Compound & Symmetry & Case & Method & Remark & Result \\
\hline
ScTiBr$_{6}$ & R$\bar{3}$ & - & r²SCAN+D3(BJ) & - & spin polarization near the Fermi level 100 %; maximum spin magnetic moment on a single atom 0.927 μ_B \\
V2CoNiSi2 & P-4m2 & - & mBEEF & doubtful & spin polarization near the Fermi level 89.03 % \\
LaSm3N4 & Pm-3m & -2.4% uniaxial strain along [110] & GGA-PBEsol & - & spin polarization near the Fermi level 98.73 %; maximum spin magnetic moment on a single atom 5.074 μ_B; strain-induced change in total energy 5.723 meV atom⁻¹; stress along the uniaxial loading direction (positive for tension) -4.742 GPa \\
Ni$_{7}$Fe$_{6}$Pt & P4/mmm & at 4.5 GPa & GGA-PBEsol & - & spin polarization near the Fermi level -27.77 %; maximum spin magnetic moment on a single atom 2.569 μ_B \\